Calculated properties

Crystal  Space group  Method  ΔHf [eV per atom]
monoclinic TiCa2O4  P21/c, no. 14  r2SCAN meta-GGA  -3.33
cubic TaRhSrBaO6  F-43m, no. 216  r2SCAN meta-GGA  -2.73
tetragonal W4KN5  P4/mmm, no. 123  r2SCAN+rVV10  -0.35
AgIn3As2Te2  P-4m2  r2SCAN+rVV10  -0.33
orthorhombic Hf3NiS6  Pnma, no. 62  r2SCAN meta-GGA  -1.60
monoclinic GeSi8  P21, no. 4  r2SCAN+rVV10  0.05
Cs6RbSiAs7S15  P1  r2SCAN+rVV10  -0.79
CuGaSi2As4  I-42m  r2SCAN meta-GGA  -0.18
triclinic MoY7Si8O28  P1, no. 1  r2SCAN meta-GGA  -3.35
rhombohedral InMgLiTeO6  R3, no. 146  r2SCAN meta-GGA  -1.90
orthorhombic GaCu4La  Cmmm, no. 65  r2SCAN meta-GGA  -0.27
Cd30SnSe21S11  Cm  r2SCAN+rVV10  -0.71